Simulation summary

In3NPAs (No. 156) | PBEsol | mass per unit volume 5.651 g/cc | average nearest-neighbor distance 2.368 angstrom | cell length a 3.981 angstrom | lattice constant c 9.942 angstrom | mean first-shell distance at the In site 2.429 angstrom
TiMoCoAl (No. 216) | PBE | cell length a 6.145 angstrom | mass per unit volume 6.577 g/cc | average nearest-neighbor distance 2.661 angstrom